1. Ag1 As1 Ga2 Te2 in No. 119: PBE0+SOC calculated band gap 1.08 eV
2. Hg2ZnSeTe2 in Cm: r²SCAN lattice constant a 14.66 Å, lattice constant b 4.444 Å, lattice constant c 6.295 Å, density 7.158 g/cm³, mean distance to the nearest neighbour 2.600 Å, β of the conventional cell 115.1 °